DFT results

crystal; space group; case; theory; remark; result
O on N's site with added H near the interface of Al2O3 on Al0.25Ga0.75N(0001); -; 3.6 Å into the Al0.25Ga0.75N from interface 1, the Ga face, (0001), of Al0.25Ga0.75N against Al2O3; DFT-HSE06; "one site in one model; not checked against measurements"; "Eb(H) at constant q = 0 (vs. free H atom, Eb > 0 means bound) 2.27 eV; binding energy relative to an isolated H atom (positive if bound) with the Fermi level at the valence band maximum of Al0.25Ga0.75N 2.82 eV; binding energy relative to an isolated H atom with the Fermi level at midgap of Al0.25Ga0.75N (positive = bound) 0.96 eV; binding energy relative to an isolated H atom with the Fermi level at the conduction band minimum of Al0.25Ga0.75N (positive = bound) 1.99 eV"
Ta(110) (clean); -; band of the C-H stretch of CH bonded to two C and Ta (one mode per cell) at the reacting site after the step RuCp2 → Ru(C5H5)* + C5H5*, 1.2 nm² supercell; rev-vdW-DF2; "such values missed their lab check in r2SCAN+rVV10; the product may have lower forms"; ω_harm 3108 1/cm
CH3CH2OH* on hfac-precovered Rh(111) (1.3 hfac/nm²); -; 1.57 nm² cell, hfac: hexafluoroacetylacetonate; r2SCAN+rVV10//rev-vdW-DF2; "the same calculation in rev-vdW-DF2 missed its lab check on clean surfaces; the slab's lower magnetic state isn't used; the clean surface's cell may differ in width"; change in E_ads with respect to the pristine surface (positive = less strongly bound) -0.49 eV
aluminium nitride; -; point defect Pt_Al, charge -2, spin 1/2, about C1 symmetry, nucleus: Al with 4 N at 1.80 to 1.91 Å, 3.0 Å from the atom with the most spin; DFT-HSE06; the isotropic part lacks core polarization; "smallest-magnitude principal component of A(²⁷Al) 16.6 MHz; intermediate-magnitude principal value of the ²⁷Al hyperfine tensor 17.1 MHz; ²⁷Al principal hyperfine constant Aii (largest in magnitude) 21.7 MHz"
amorphous SiO2 with 4.1 OH per nm²; -; "reaction O-H* + O-Ta(NtBu)(NMe2)2* → (O)2Ta(NtBu)(NMe2)* + HNMe2 (later ligand exchange; following O-H* + Ta(NtBu)(NMe2)3 → O-Ta(NtBu)(NMe2)2* + HNMe2; the grafted Ta is bonded to one O of the surface), 1.45 nm² cell"; r2SCAN+rVV10; one patch of a glass that a learned potential made; "theoretical electronic gap of the thin slab model with its surface states prior to the reaction step 4.27 eV; theoretical transition-state bandgap of the thin slab with surface states included 4.25 eV"
β-gallia; C2/m; F_O–v_Ga center, CN(Ga site) = 4 O at 1.84 Å on average, CN(O site) = 3 Ga at 1.91 Å on average, total moment 2 μ_B in the 0 charge state and 1 μ_B in the -1 charge state; DD-r2SCAN; "the carrier changes its orbital on the way; the host also self-traps holes; such barriers missed their lab check, and real ones can be far lower"; Eb (Marcus), hole capture, q = -1 0.04 eV
gas-phase electron-impact dissociative ionization SeH(NiPr2) + e⁻ → NiPr2⁺ (rearranged) + SeH + 2e⁻; -; -; r2SCAN-D4//ωB97X-D3(BJ); not checked against measurements; thermochemical threshold at 0 K 6.46 eV
molybdenum(IV) sulfide; -; recoiling S atom, 2H stacking, CN = 3 (Mo), 150-atom cell, 0 K, cell parameters from r2SCAN+rVV10, launched in the [-1 0.04 0.96 0.42] direction, 4° off the nearest bond, miss distance 0.2 Å from the Mo atom 2.4 Å in front, one MD trajectory, 24.8 eV PKA; r2SCAN molecular dynamics; -; "potential energy increase ΔU with respect to the ideal lattice after 444.49 fs 14.07 eV; potential energy increase ΔU with respect to the ideal lattice after 663.24 fs 12.16 eV"